DFT results

When zinc dichloride (ZnCl2) [#166] is calculated with PBE+D3(BJ), the lowest optical phonon at the zone centre (negative if imaginary) is 119.6 cm⁻¹, the mean electronic relative permittivity is 3.562, the long-wavelength refractive index (mean over directions) is 1.887 and the birefringence (extraordinary less ordinary index) is -0.192. Experiment gives ZnCl2 (phase not stated) a refractive index of 1.687 (at 589 nm, uniaxial).